Simulation summary

Q: What does r2SCAN+rVV10 give for the reaction O-H* + SiH3(NiPr2) → O-SiH3* + HNiPr2 (first ligand exchange) on hydroxylated monoclinic HfO2(001), with 7.6 bridging OH per nm² (1.06 nm² cell) (remark: other bonds change too)?
A: The zero-point correction to the activation barrier (from an intermediate) is -0.04 eV, the zero-point correction to the transition-state energy (relative to the separated reactants) is -0.04 eV and the zero-point correction to the reaction energy (from the separated reactants to the separated products) is 0.06 eV.

Task: estimate the r2SCAN+rVV10 result for the reaction SiHCl3(g) → SiHCl2* + Cl* (dissociative adsorption) at two top atoms that face each other across a trough (bare Si and bare Si) on otherwise H-covered Si(110) (1.25 nm² cell).
Answer: zero-point correction to the activation barrier (from the adsorbed state) -0.01 eV, zero-point correction to the transition-state energy (relative to the separated reactants) -0.01 eV, zero-point correction to the adsorption energy before reaction 0.00 eV and zero-point correction to the reaction energy (from the separated reactants to the product) 0.03 eV

Q: What does r2SCAN+rVV10 give for the ligand transfer F* + Hacac → acac* + HF, which hands acac to a top Ga atom (originally bonded to 3 N and 3 F) on F-covered GaN(0001) having three F atoms for each four uppermost Ga (1.40 nm^2 surface supercell) (remark: other bonds change too; the polar slab has an unscreened field)?
A: The zero-point correction to the activation barrier (from the adsorbed state) is -0.05 eV, the zero-point correction to the transition-state energy (relative to the separated reactants) is -0.05 eV and the zero-point correction to the reaction energy (from the separated reactants to the separated products) is -0.11 eV.

Q: What does r2SCAN+rVV10 give for the etch step (*Ge)(*GeCl)(*Si)SiCl → (*Ge)(*Si)SiCl2 + *Ge (Cl moving from its neighbour; once the site has reacted with 1 Cl2) on bare Si0.5Ge0.5(100), with buckled dimers (p(2×2)) (1.22 nm² cell) (remark: one random arrangement of the alloy)?
A: The zero-point correction to the activation barrier is -0.02 eV and the zero-point correction to the reaction energy is -0.02 eV.

Q: What does r2SCAN+rVV10 give for the reaction O-W(NtBu)2(NMe2)* + H2 → O-WH(NtBu)2* + HNMe2 (co-reactant's ligand exchange; following O-H* + W(NtBu)2(NMe2)2 → O-W(NtBu)2(NMe2)* + HNMe2; the grafted W is bonded to one O of the surface) on hydroxylated α-cristobalite SiO2(101) (single silanols, 4.9 OH/nm²) (slab area 1.63 nm² per cell)?
A: The zero-point correction to the activation barrier (from the adsorbed state) is 0.07 eV, the zero-point correction to the transition-state energy (relative to the separated reactants) is 0.12 eV, the zero-point correction to the adsorption energy before reaction is 0.06 eV and the zero-point correction to the reaction energy (from the separated reactants to the separated products) is 0.21 eV.

Task: estimate the r2SCAN+rVV10 result for the reaction AsCl3(g) → AsCl2* + Cl* (dissociative adsorption; the two halves go to the two atoms of one dimer) at whichever two nearby dimer atoms give the lowest path (bare Ge and bare Ge) on clean germanium (001) surface with a 2×1 reconstruction (periodic surface cell, 2.56 nm²).
Answer: zero-point correction to the activation barrier (from the adsorbed state) 0.00 eV, zero-point correction to the transition-state energy (relative to the separated reactants) 0.01 eV, zero-point correction to the adsorption energy before reaction 0.02 eV and zero-point correction to the reaction energy (from the separated reactants to the product) 0.03 eV

Q: What does r2SCAN+rVV10 give for the etch step (*N)2(*NH)Si(OH) + HF(g) + NH3(g) → (*N)2(*NH)SiF + H2O(g) + NH3(g) (HF replacing OH, with NH3 as the proton's relay) on β-Si3N4(0001) with surface group densities of 6.0 nm⁻² for OH and 6.0 nm⁻² for NH (supercell cross-section 1.50 nm²) (remark: a proton is already shared or passed in the adsorbed state; the saddle covers only a later part of the step; the surface is metastable, as it has a lower form)?
A: The zero-point correction to the activation barrier (from the adsorbed state) is -0.01 eV.

Q: What does r2SCAN+rVV10 give for the reaction PH3(g) → PH2* + H* (dissociative adsorption; PH2 goes to the Ga atom and H to the As atom) at two top atoms that face each other across a trough (bare Ga and bare As) on clean (110) face of GaAs (periodic surface cell, 1.35 nm²)?
A: The zero-point correction to the activation barrier (from the adsorbed state) is -0.11 eV, the zero-point correction to the transition-state energy (relative to the separated reactants) is -0.04 eV, the zero-point correction to the adsorption energy before reaction is 0.08 eV and the zero-point correction to the reaction energy (from the separated reactants to the product) is 0.03 eV.

Q: What does r2SCAN+rVV10 give for the reaction O-H* + SiHMe3 → O-SiMe3* + H2 (first ligand exchange) on α-Al2O3(0001) hydroxylated to 15.3 bridging OH/nm² (slab area 1.37 nm² per cell)?
A: The zero-point correction to the activation barrier (from the adsorbed state) is -0.17 eV, the zero-point correction to the transition-state energy (relative to the separated reactants) is -0.18 eV, the zero-point correction to the adsorption energy before reaction is -0.01 eV and the zero-point correction to the reaction energy (from the separated reactants to the separated products) is -0.29 eV.

Q: What does r2SCAN+rVV10 give for the etch step *OH + *OH → *O + H2O(g) (H2O forming from OH and a neighbouring OH; once the site has reacted with 2 HCl) on bare rutile TiO2(110) (1.15 nm² cell) (remark: sensitive to the slab's thickness; the initial surface may have a lower form)?
A: The zero-point correction to the activation barrier is -0.10 eV and the zero-point correction to the reaction energy (to the separated products) is -0.07 eV.